First-principles data

Within PET-OMat-S (machine-learned potential), Na2LiInBr2Cl4 (space group P1) (+0.8% uniaxial strain along [100]) is found to have an energy relative to the unstrained cell of 0.141 meV/atom and a uniaxial stress, positive in tension of 0.204 GPa.

CaIn2O4 (space group Fd-3m) (-2.4% biaxial strain in the (001) plane) was studied in PBEsol, where its energy relative to the unstrained cell equals 5.847 meV/atom and its mean in-plane stress, positive in tension equals -2.797 GPa.

Within PET-MAD-S 1.6 (machine-learned potential), scheelite-type LuVO4 (-1% biaxial strain in the (110) plane) is found to have an energy relative to the unstrained cell of 1.584 meV/atom and a mean in-plane stress, positive in tension of -2.261 GPa.

Within SevenNet-l3i5 (machine-learned potential), wurtzite CdTe (+3% biaxial strain in the (11-20) plane, other dimensions held) is found to have an energy relative to the unstrained cell of 15.15 meV/atom and a mean in-plane stress, positive in tension of 2.041 GPa.

Cd3Zn2S4Se (space group R3m) (-0.5% uniaxial strain along [11-20]) was studied in Stillinger-Weber (force field), where its energy relative to the unstrained cell equals 0.199 meV/atom and its uniaxial stress, positive in tension equals -0.529 GPa.

Within WC, zinc-blende SiGe (+0.5% biaxial strain in the (111) plane) is found to have an energy relative to the unstrained cell of 0.652 meV/atom and a mean in-plane stress, positive in tension of 0.956 GPa.

3R-WS2 (space group R3m) (+1% uniaxial strain along [11-20]) was studied in PET-OMat-S+D3(BJ) (machine-learned potential), where its energy relative to the unstrained cell equals 1.123 meV/atom and its uniaxial stress, positive in tension equals 2.072 GPa.

Sb2Se2Te (space group R-3m) (-1% uniaxial strain along [11-20]) was studied in rVV10, where its energy relative to the unstrained cell equals 0.515 meV/atom and its uniaxial stress, positive in tension equals -0.554 GPa.

Rh2O3(II)-type Ga2O3 (-1% biaxial strain in the (100) plane) was studied in r2SCAN, where its energy relative to the unstrained cell equals 2.043 meV/atom and its mean in-plane stress, positive in tension equals -3.503 GPa.

HgPtCl6 (space group C2/m) (-1.5% uniaxial strain along [001]) was studied in r2SCAN+D3(BJ), where its energy relative to the unstrained cell equals 0.514 meV/atom and its uniaxial stress, positive in tension equals -0.451 GPa.

Within PBEsol, Fr2CuAgTiS4 (space group C222) (+2% uniaxial strain along [010], other dimensions held) is found to have an energy relative to the unstrained cell of 1.604 meV/atom and a uniaxial stress, positive in tension of 0.975 GPa.

Within MACE-MPA-0 (machine-learned potential), TiMn2Ga (space group Fm-3m) (+1.2% biaxial strain in the (001) plane) is found to have an energy relative to the unstrained cell of 2.073 meV/atom and a mean in-plane stress, positive in tension of 2.013 GPa.

Within PET-OMat-S (machine-learned potential), Cs2LiInCl6 (space group P-3m1) (+1.5% uniaxial strain along [1-100], other dimensions held) is found to have an energy relative to the unstrained cell of 0.465 meV/atom and a uniaxial stress, positive in tension of 0.307 GPa.

gamma′-Ni3Al (+1.6% biaxial strain in the (001) plane) was studied in LDA (remark: doubtful), where its energy relative to the unstrained cell equals 3.256 meV/atom and its mean in-plane stress, positive in tension equals 2.859 GPa.

B4P2AsSb (space group P-4m2) (-1.5% uniaxial strain along [001]) was studied in GFN1-xTB (tight binding), where its energy relative to the unstrained cell equals 2.085 meV/atom and its uniaxial stress, positive in tension equals -3.324 GPa.

Bi5SbWO12 (space group P1) (+4.5% biaxial strain in the (010) plane) was studied in CHGNet 0.3.0 (machine-learned potential), where its energy relative to the unstrained cell equals 16.09 meV/atom and its mean in-plane stress, positive in tension equals 3.104 GPa.

AgBC4N4 (space group P-43m) (+1.5% uniaxial strain along [111]) was studied in PET-MAD-S 1.6+D3(BJ) (machine-learned potential), where its energy relative to the unstrained cell equals 0.182 meV/atom and its uniaxial stress, positive in tension equals 0.297 GPa.

Within r2SCAN, CuInAl3GaO8 (space group R3m) (-1.5% biaxial strain in the (0001) plane) is found to have an energy relative to the unstrained cell of 4.982 meV/atom and a mean in-plane stress, positive in tension of -5.373 GPa.

AsTe2 (space group C2/m) (+3% shear strain between [001] and [010]) was studied in PBEsol, where its energy relative to the unstrained cell equals 0.590 meV/atom and its shear stress equals 0.338 GPa.

Within LDA, Ge2N2O (space group Cmc21) (+1% uniaxial strain along [010]) is found to have an energy relative to the unstrained cell of 0.503 meV/atom and a uniaxial stress, positive in tension of 1.393 GPa.

Sr4Sb2O (space group I4mm) (-1% uniaxial strain along [001]) was studied in PBEsol, where its energy relative to the unstrained cell equals 0.397 meV/atom and its uniaxial stress, positive in tension equals -0.433 GPa.

Mg2C3 (space group Pnnm) (-3.6% biaxial strain in the (001) plane) was studied in PBEsol, where its energy relative to the unstrained cell equals 19.27 meV/atom and its mean in-plane stress, positive in tension equals -6.611 GPa.

Within rev-vdW-DF2, α-PtO2 (space group P6_3mc) (+2% biaxial strain in the (0001) plane, other dimensions held) is found to have an energy relative to the unstrained cell of 12.20 meV/atom and a mean in-plane stress, positive in tension of 8.356 GPa.

Within PET-MAD-S 1.6 (machine-learned potential), InAl2PAs2 (space group P3m1) (+1% uniaxial strain along [0001]) is found to have an energy relative to the unstrained cell of 0.887 meV/atom and a uniaxial stress, positive in tension of 1.205 GPa.